{"compound": "low-density a-InGaZnO4 (ρ = 5.53 g/cm³)", "system": "In atom (bonded to 5 O; to 6 O without the defect; 3.69 Å from the defect) at interstitial H (charge -1; as H on metal; nearest metals Zn at 1.7 Å, Ga at 1.8 Å, Zn at 2.2 Å, Ga at 2.9 Å and Ga at 3.1 Å)", "method": "r2SCAN", "remark": "not checked against measurements; a learned potential made the glass; usually not the lowest form at this charge; without the cell's charged background, about 0.2 eV higher per unit of positive charge; with the core hole its sign may differ", "initial-state contribution to the In 1s binding energy shift from the average over In atoms in the defect-free film [eV]": -0.26, "In 1s binding energy shift without final-state effects, relative to the same atom in the absence of the defect [eV]": -0.07}